Computed values

| compound | symmetry | system | theory | result |
|---|---|---|---|---|
| HfVSi | No. 62 | - | PBEsol, with faces that a learned potential relaxed and DFT didn't | formation energy of a 5 nm particle, from slabs that a learned potential relaxed and DFT didn't -0.428 eV per atom |
| Sr8La4Cu3O6N6 | Immm | - | DFT (r2SCAN) | magnetic moment 0.00 μB/atom |
| SrYSi$_{2}$Te$_{6}$ | No. 146 | - | r2SCAN+rVV10 | volume 33.9 Å³/atom |
| MgBe$_{7}$Ge$_{8}$N$_{16}$ | No. 1 | - | r2SCANh | calculated band gap 4.86 eV |
| Cs$_{2}$Na$_{3}$Sc$_{15}$In$_{12}$Te$_{32}$ | No. 166 | - | r2SCAN+rVV10 | density 5.47 g/cm³; cohesive energy 3.86 eV/atom; states at Fermi level 0.099 per eV per atom |
| KAg$_{3}$Ru$_{2}$(SO$_{4}$)$_{6}$ | No. 2 | - | DFT (r2SCAN) | bulk modulus 30 GPa |
| Na$_{2}$Hf$_{6}$P$_{3}$Te$_{6}$ | No. 162 | - | r2SCAN+rVV10 | density 7.85 g/cm³; energy above competing phases -24 meV/atom; cohesive energy 5.21 eV/atom; states at Fermi level 0.27 per eV per atom |
| MgInF$_{3}$ | No. 221 | - | DFT (r2SCAN) | bulk modulus 78 GPa |
| CaBe$_{2}$Te$_{2}$ | No. 166 | (10$\bar{1}$7) surface plane | r2SCAN+rVV10 | work function 3.13 eV |
| RbAgIn2O4 | P-3m1 | elements: metals | DFT (r2SCAN) | energy of the cheapest swap of two unlike atoms 1.39 eV |
| Sr3TeS2 | Immm | - | r2SCAN+rVV10 | volume 30.5 Å³/atom |
| Ba7Hf6Nb2O24 | R-3m | - | hybrid DFT (HSE06) | volume 14.5 Å³/atom |
| Cu12AsSe5 | P1 | - | DFT (PBEsol) | density 7.14 g/cm³; energy above competing phases 36 meV/atom; states at Fermi level 0.25 per eV per atom |
| ordered Sn$_{0.125}$Si$_{0.875}$ | No. 215 | - | hybrid DFT (HSE06) | calculated least direct gap 0.72 eV; calculated band gap with spin-orbit coupling 0.66 eV |
| Sr$_{2}$V$_{2}$AsO$_{3}$ | No. 13 | - | DFT (r2SCAN) | bulk modulus 95 GPa |
| CaPtSn | No. 189 | - | DFT (r2SCAN) | magnetic moment 0.00 μB/atom |
| Ba$_{2}$P | No. 194 | - | hybrid DFT (HSE06) | calculated band gap 0.00 eV |
| W2Re | C2/m | (001) surface | DFT (r2SCAN) | adsorption energy of whole H2O in r2SCAN -0.59 eV |
| MgV$_{10}$Cu$_{7}$ | No. 12 | - | DFT (r2SCAN) | shear modulus 56 GPa; Young's modulus 147 GPa |
| Li$_{3}$Ag$_{14}$IBr$_{18}$ | No. 8 | - | r2SCAN+D4 | density 5.02 g/cm³; energy above competing phases 77 meV/atom |
| Li$_{3}$GeS | No. 166 | - | r2SCAN+rVV10 | density 2.56 g/cm³; energy above competing phases 39 meV/atom; cohesive energy 3.39 eV/atom |
| Ca$_{3}$Dy$_{2}$O$_{6}$ | No. 12 | (10$\bar{1}$) surface plane | DFT (r2SCAN) | surface energy 0.81 J/m2 |
| Ag$_{3}$TaF$_{8}$ | No. 97 | - | DFT (r2SCAN) | volume 14.3 Å³/atom |
| Mn5Ge2Si | Cmcm | - | DFT (r2SCAN) | formation energy -0.25 eV/atom |